Computed values

PET-OMat-S+D3(BJ) (machine-learned potential) gives Bi substituting for Te (site 1 of 2) in Cd3Hg3S4Te2 in P3m1 (1 in 6) a substitution energy of 1.15 eV.
PBEsol+D3(BJ) predicts that Bi substituting for Se (site 3 of 4) in InGa7Se4S4 in Pm (1 in 8) (remark: doubtful: it includes the strain energy of another functional's geometry) has a substitution energy of 2.19 eV.